Computed values

With r2SCAN+SOC, we obtain for HfZrBi (I4mm) a volume of 23 Å³ per atom.
Calculations on Ga2AsSb (P21) with SevenNet-0 (machine-learned potential) yield a volume of 22 Å³ per atom.
Calculations on Lu4SiCCl4 (P2/m) with SevenNet-l3i5+D3(BJ) (machine-learned potential) yield a volume of 22 Å³ per atom.
With DFT-PBEsol, we obtain for TaW2MoN4 (P-6m2) a volume of 10 Å³ per atom.
Calculations on MgHfZn (P4/nmm) with MACE-MPA-0 (machine-learned potential) (remark: doubtful: it relaxed to a cell whose proportions differ from the given one's by over 8%) yield a volume of 19 Å³ per atom.
Calculations on YSc3Ru6Ni2 (R3m) with DFT-PBEsol yield a volume of 16 Å³ per atom.
Calculations on AgPtCu10 (I4/mmm) with DFT-PBEsol yield a volume of 12 Å³ per atom.
With PET-OMat-S (machine-learned potential), we obtain for RbKCa2Sb2 (P4mm) a volume of 41 Å³ per atom.
Calculations on HfLi2Au2Hg (Cm) with DFT-r2SCAN yield a volume of 18 Å³ per atom.
Calculations on SnSiO4 (Cc) with rigid-ion Morse (force field) (remark: doubtful: it relaxed to a cell whose proportions differ from the given one's by over 8%) yield a volume of 16 Å³ per atom.
With PET-OMAD-S (machine-learned potential), we obtain for YZrN2 (R-3m) a volume of 13 Å³ per atom.
With DFT-r2SCAN, we obtain for La3FeAl3Si2 (P-62m) a volume of 22 Å³ per atom.
Calculations on B4PAsSb2 (R3m) with DFT-r2SCAN yield a volume of 15 Å³ per atom.
Calculations on Au8In2Ge (Immm) with DFT-PBEsol yield a volume of 19 Å³ per atom.
With r2SCAN+D3(BJ)-ATM, we obtain for CdGa2HfO6 (P-3m1) a volume of 12 Å³ per atom.
With r2SCAN+rVV10, we obtain for YZnRhGe2 (I-4m2) a volume of 17 Å³ per atom.